Simulation summary

crystal  symmetry  method  ρλ product along the least favorable axis [×10⁻¹⁶ Ω m²]
Sr2CaPd6PtB2  R-3m  r²SCAN  56.5
La₃Rh₇Cu₂  R3̄m  r²SCAN  41.2
ZrTi₂Mn₉  C2/m  r²SCAN  60.2
ZrCrP  Pnma  r²SCAN  64.5